First-principles data

At the G0W0@ωB97X-D3(BJ)//ωB97X-D3(BJ) level, gaseous Ir(hfac)(C2H4) (name: (ethylene)(hexafluoroacetylacetonato)iridium) (remark: not checked against measurements) shows a binding energy of occupied level 31, counted from the highest, with levels of like energy grouped of 33.1 eV, a binding energy of occupied level 32, counted from the highest, with levels of like energy grouped of 38.4 eV and a binding energy of occupied level 34, counted from the highest, with levels of like energy grouped of 41.1 eV.